Zr3Rh2PtAl3 in P-62m, #189; r²SCAN; ε2^inter(0.5 eV): 52; ε2^inter(0.75 eV): 19; ε2^inter(1 eV): 20; ε2^inter(1.25 eV): 28; ε2^inter(1.5 eV): 30; ε2^inter(2 eV): 29
ScMg8Pt6 in R-3, #148; r²SCAN; ε2^inter(0.5 eV): 91; ε2^inter(0.75 eV): 50; ε2^inter(1 eV): 26; ε2^inter(1.25 eV): 22; ε2^inter(1.5 eV): 18; ε2^inter(2 eV): 12
La2PdGa4Al3 in P-4m2, #115; r²SCAN; ε2^inter(3 eV): 14; ε2^inter(5 eV): 8.1
PdAu5Zn8 in I-4, #82; r²SCAN; ε2^inter(0.5 eV): 220; ε2^inter(0.75 eV): 101; ε2^inter(1 eV): 58; ε2^inter(1.25 eV): 35; ε2^inter(1.5 eV): 23; ε2^inter(2 eV): 13
UFeSi in Pnma; r²SCAN; ε2^inter(3 eV): 16; ε2^inter(5 eV): 11
LaPd2Ga3 in P6/mmm, #191; r²SCAN; ε2^inter(3 eV): 8.6; ε2^inter(5 eV): 10
HfZn2Si in P4/mmm, #123; r²SCAN; ε2^inter(3 eV): 22; ε2^inter(5 eV): 11
YAu2Ga2 in I4/mmm; r²SCAN; ε2^inter(3 eV): 13; ε2^inter(5 eV): 6.0
Ca2PdAu in P4/mmm; r²SCAN; ε2^inter(0.5 eV): 9.9; ε2^inter(0.75 eV): 29; ε2^inter(1 eV): 47; ε2^inter(1.25 eV): 24; ε2^inter(1.5 eV): 13; ε2^inter(2 eV): 7.2
Hf4VIr3 in I4/mmm, #139; r²SCAN; ε2^inter(0.5 eV): 82; ε2^inter(0.75 eV): 48; ε2^inter(1 eV): 35; ε2^inter(1.25 eV): 29; ε2^inter(1.5 eV): 24; ε2^inter(2 eV): 23
La2Ir4AsP3 in P-4m2, #115; r²SCAN; ε2^inter(0.5 eV): 46; ε2^inter(0.75 eV): 24; ε2^inter(1 eV): 16; ε2^inter(1.25 eV): 20; ε2^inter(1.5 eV): 18; ε2^inter(2 eV): 16
La2Pt4Ga3As in P-4m2, #115; r²SCAN; ε2^inter(0.5 eV): 84; ε2^inter(0.75 eV): 51; ε2^inter(1 eV): 40; ε2^inter(1.25 eV): 27; ε2^inter(1.5 eV): 20; ε2^inter(2 eV): 13